Calculated properties

With HSEsol, we obtain for rhombohedral TlBiSe2 in R-3m an energy of formation of -0.45 eV per atom. Calculations on BaAu2 in P6/mmm with optB86b-vdW yield an energy of formation of -0.77 eV per atom. With r2SCAN+rVV10, we obtain for rhombohedral HgBe3F6 in R3m an energy of formation of -3.11 eV per atom. Calculations on AgMnVO4 in Pnma with r2SCAN+U yield an energy of formation of -1.89 eV per atom. Calculations on trigonal Ni3Si2 in P-3m1 with r2SCAN yield an energy of formation of -0.38 eV per atom. As measured, Ni3Si2 (orthorhombic, Cmc21) has a formation enthalpy of -224 kJ/mol, or -0.464 eV/atom (298 K). With r2SCAN, we obtain for orthorhombic HgAlSbTe in Pmm2 an energy of formation of -0.22 eV per atom. With r2SCAN, we obtain for orthorhombic BaSm2PdO5 in Pnma an energy of formation of -2.88 eV per atom. With r2SCAN, we obtain for PdAu3H in P4/nmm an energy of formation of -0.04 eV per atom. With r2SCAN+rVV10, we obtain for KGaTe2 in C2/c an energy of formation of -0.82 eV per atom. Calculations on tetragonal Na2HgGeS4 in I-42m with r2SCAN yield an energy of formation of -0.76 eV per atom. Calculations on rhombohedral Po5Te4I in R-3m with r2SCAN+rVV10 yield an energy of formation of 0.00 eV per atom. Calculations on Ag2CoSnS4 in I-4 with r2SCAN+rVV10 yield an energy of formation of -0.37 eV per atom.